[r2SCAN] crystalline Pd on an a-HfO2 substrate (remark: a learned potential made the glass): separated-electrode WF = 5.147 eV, W_sep (unrelaxed) = 1.076 J/m²
[r2SCAN] Re3Pd on amorphous Al2O3 (remark: a learned potential made the glass): separated-electrode WF = 4.444 eV, W_sep (unrelaxed) = 1.695 J/m²
[r2SCAN] Pt3In on an a-ZrO2 substrate (remark: a learned potential made the glass): separated-electrode WF = 4.781 eV, W_sep (unrelaxed) = 1.264 J/m²
[r2SCAN] largely disordered TaY on an a-Al2O3 substrate, interfacial oxygen 7 nm⁻² (remark: a learned potential made the glass): separated-electrode WF = 3.090 eV
[r2SCAN] Pb on an a-HfSiO4 substrate (remark: a learned potential made the glass): separated-electrode WF = 3.856 eV, W_sep (unrelaxed) = 0.161 J/m²
[r2SCAN] largely disordered Be3Al on an a-HfSiO4 substrate, interfacial oxygen 2 nm⁻² (remark: a learned potential made the glass): separated-electrode WF = 4.392 eV, W_sep (unrelaxed) = 2.548 J/m²
[r2SCAN] crystalline VN on an a-HfSiO4 substrate (remark: a learned potential made the glass): separated-electrode WF = 3.431 eV, W_sep (unrelaxed) = 1.027 J/m²
[r2SCAN] ZnZr on an a-ZrO2 substrate (remark: a learned potential made the glass): separated-electrode WF = 3.452 eV, W_sep (unrelaxed) = 2.932 J/m²
[r2SCAN] crystalline Hf3AlC4 on an a-Al2O3 substrate, interfacial oxygen 7 nm⁻² (remark: a learned potential made the glass): separated-electrode WF = 4.871 eV
[r2SCAN] largely disordered Pb3Mo on an a-HfO2 substrate, interfacial oxygen 4.5 nm⁻² (remark: a learned potential made the glass): separated-electrode WF = 4.531 eV
[r2SCAN] largely disordered IrTi on an a-HfO2 substrate, interfacial oxygen 7 nm⁻² (remark: a learned potential made the glass): separated-electrode WF = 4.942 eV
[r2SCAN] crystalline Y on an a-HfO2 substrate, interfacial oxygen 4.5 nm⁻² (remark: a learned potential made the glass): separated-electrode WF = 3.227 eV, W_sep (unrelaxed) = 4.338 J/m²
[r2SCAN] crystalline W3TiN4 on an a-HfSiO4 substrate, interfacial oxygen 7 nm⁻² (remark: a learned potential made the glass): separated-electrode WF = 6.116 eV
[r2SCAN] AlNi on an a-ZrO2 substrate (remark: a learned potential made the glass): separated-electrode WF = 4.200 eV, W_sep (unrelaxed) = 2.180 J/m²
[r2SCAN] crystalline Nb3TiN4 on an a-Al2O3 substrate, interfacial oxygen 7 nm⁻² (remark: a learned potential made the glass): separated-electrode WF = 6.279 eV
[r2SCAN] crystalline Ta3ScN4 on amorphous HfSiO4 with 4.5 O/nm² between them (remark: a learned potential made the glass): separated-electrode WF = 4.939 eV
[r2SCAN] crystalline Mo3W on an a-ZrO2 substrate, interfacial oxygen 2 nm⁻² (remark: a learned potential made the glass): separated-electrode WF = 4.902 eV, W_sep (unrelaxed) = 2.797 J/m²
[r2SCAN] crystalline Pt3Mg on an a-Al2O3 substrate (remark: a learned potential made the glass): separated-electrode WF = 4.329 eV, W_sep (unrelaxed) = 2.037 J/m²
[r2SCAN] crystalline Cr3Hf on an a-ZrO2 substrate, interfacial oxygen 7 nm⁻² (remark: a learned potential made the glass): separated-electrode WF = 4.044 eV, W_sep (unrelaxed) = 3.161 J/m²
[r2SCAN] crystalline Ru3Ir on an a-Al2O3 substrate, interfacial oxygen 4.5 nm⁻² (remark: a learned potential made the glass): separated-electrode WF = 5.782 eV, W_sep (unrelaxed) = 1.524 J/m²
[r2SCAN] Co3In on amorphous Al2O3 (remark: a learned potential made the glass): separated-electrode WF = 4.246 eV, W_sep (unrelaxed) = 0.636 J/m²
[r2SCAN] AuSc on an a-HfSiO4 substrate (remark: a learned potential made the glass): separated-electrode WF = 3.087 eV, W_sep (unrelaxed) = 2.264 J/m²
[r2SCAN] In3Ca on an a-Al2O3 substrate (remark: a learned potential made the glass): separated-electrode WF = 2.769 eV, W_sep (unrelaxed) = 1.485 J/m²
[r2SCAN] Ni3Sc on an a-HfO2 substrate (remark: a learned potential made the glass): separated-electrode WF = 3.392 eV, W_sep (unrelaxed) = 3.243 J/m²
[r2SCAN] crystalline Ti3Mo on an a-HfO2 substrate, interfacial oxygen 4.5 nm⁻² (remark: a learned potential made the glass): separated-electrode WF = 4.253 eV, W_sep (unrelaxed) = 3.219 J/m²
[r2SCAN] crystalline Ir3Be on an a-HfO2 substrate, interfacial oxygen 7 nm⁻² (remark: a learned potential made the glass): separated-electrode WF = 5.249 eV, W_sep (unrelaxed) = 3.133 J/m²
[r2SCAN] Ir3Sr on amorphous ZrO2 (remark: a learned potential made the glass): separated-electrode WF = 2.546 eV, W_sep (unrelaxed) = 2.297 J/m²
[r2SCAN] crystalline NbZrC2 on an a-HfSiO4 substrate, interfacial oxygen 2 nm⁻² (remark: a learned potential made the glass): separated-electrode WF = 5.097 eV, W_sep (unrelaxed) = 2.014 J/m²
[r2SCAN] crystalline VN on an a-HfO2 substrate, interfacial oxygen 4.5 nm⁻² (remark: a learned potential made the glass): separated-electrode WF = 6.020 eV
[r2SCAN] largely disordered Sr3Cd on an a-Al2O3 substrate (remark: a learned potential made the glass): separated-electrode WF = 2.624 eV, W_sep (unrelaxed) = 2.936 J/m²
[r2SCAN] W3Co on an a-HfO2 substrate (remark: a learned potential made the glass): separated-electrode WF = 4.371 eV, W_sep (unrelaxed) = 2.921 J/m²
[r2SCAN] crystalline VC on an a-Al2O3 substrate, interfacial oxygen 4.5 nm⁻² (remark: a learned potential made the glass): separated-electrode WF = 5.238 eV